bare Ru(0001), reaction [C2H3O2]* + HfCp2Me2 → Me* + [C2H3O2]Hf(C5H5)2Me* (HfCp2Me2 = bis(cyclopentadienyl)dimethylhafnium) at a full inhibitor layer of acetic acid (bound by AcOH → C2H3O2* + ½ H2; 7.6 per nm²), 1.57 nm² cell, gas at 10 Pa / transition-state theory on optB88-vdW//r2SCAN+rVV10 (remark: not checked against measurements; from a constrained structure, not a true saddle; with estimated vibrations) / Arrhenius activation energy of the reaction from the adsorbed state at 250 °C 4.70 eV / decadic logarithm of the rate coefficient in s⁻¹ for reaction out of the adsorbed state at 250 °C -34.8 / log10 of the reaction probability at 250 °C -47.6
amorphous SiO₂ with 4.1 OH per 100 Å² of surface, reaction [C7H17NO2Si]H* + Ru(EtCp)2 → [C7H17NO2Si]Ru(EtCp)* + EtCpH (Ru(EtCp)2 = bis(ethylcyclopentadienyl)ruthenium) at a full inhibitor layer of (3-aminopropyl)triethoxysilane (bound by APTES + H* → SiC7H18NO2* + C2H6O; 1.4 per nm²), 1.45 nm² supercell, gas pressure 10 Pa / transition-state theory on r2SCAN+rVV10 (remark: not checked against measurements; one patch of a glass that a learned potential made; the separated products may be too high; the slab has a lower form; with estimated vibrations) / Arrhenius activation energy for desorption of the gaseous product at 250 °C 1.02 eV / log10 A (s⁻¹) for desorption of the gaseous product at 250 °C 20.5 / log10 of the desorption rate constant of the gaseous product in s⁻¹ at 250 °C 10.7